Calculated properties

compound, space group, system, method, remark, result
Zr2Pb4Sb2O13, Imm2, pressure: 9 GPa, HSE06@PBE, -, calculated band gap 2.50 eV
PdPtTe2Se2, Pm, pressure: 0.5 GPa, DFT-PBE, -, electronic DOS in a window of about ±0.2 eV centered on the Fermi energy 0.417 states/eV per atom
Ni6FeMn, Fm-3m, "(001) biaxial strain, ε∥ = -2.25%, ε⊥ = 0", DFT-PBEsol, -, average distance from each atom to its closest neighbor 2.420 Å; shortest Mn nearest-neighbour distance 2.420 Å; largest Mn–ligand distance in the first coordination shell 2.448 Å
NbYO4, Cmmm, -, rSCAN, doubtful: it includes the strain energy of another functional's geometry, formation enthalpy -3.25 eV per atom
TiHfO4, P-4m2, -, DFT (LDA), -, average volume per atom 10.0 Å3/atom
LiInO, P4/mmm, pressure: 5 GPa, DFT-PBEsol, without LO-TO splitting, highest optical phonon frequency at Γ 379 cm-1
cubic perovskite AlYO3, Pm-3m, pressure: 2.5 GPa, DFT-PBE, -, average electron effective mass 0.45 mₑ
TiHf2Se6, -, "2D sheet, uniaxial strain εyy = +2%, y in-plane and ⊥ shortest lattice vector", DFT-PBE, -, ionization potential (IP) 5.21 eV